According to r2SCAN+D3(BJ), ordered InSe0.75S0.25 (space group R3m, no. 160) (4 GPa) has a mean electron mass of 0.11 m_e.
According to PBE+U, Co1 F6 Li1 Zn1 (space group P4_2nm, no. 102) has a volume of 11.3 Å³/atom.
According to PBE+D3(BJ), CdCl2 (space group R-3m) (+3% biaxial strain in the (0001) plane) (remark: doubtful) has a hole mass (harmonic mean over directions) of 1.411 m_e.
At the PBEsol+D3(BJ) level, elpasolite CLLC (3 GPa) shows a lowest optical phonon at the zone centre (negative if imaginary) of 26.07 cm⁻¹.